VRh6Ga [No. 123], neutral Rh vacancy (Vac_Rh) (next to 8 Rh and 4 V), calculated in a cell of 32 atoms by DFT-r2SCAN => average nearest-neighbor outward relaxation at the defect site -0.051 Å, maximum displacement of a host atom from its unrelaxed position 0.076 Å
Ba2Bi2O2Te3 [No. 12] by r2SCAN+D3(BJ) => V/N 30 A^3/atom
Ru3Ga [No. 194] by DFT (LDA) (remark: doubtful: the average over energy may be far from the value at the Fermi level itself, and can even change the other way) => DOS within ~0.4 eV of E_F 1.267 states/eV per atom
Zr4CoCu3 [No. 25], neutral Zr vacancy (V_Zr) (next to 7 Cu), 32-atom supercell, referenced to the pure elements by rMS-RPBEl (remark: doubtful: it includes the strain energy of another functional's geometry) => energy of formation 2.8 eV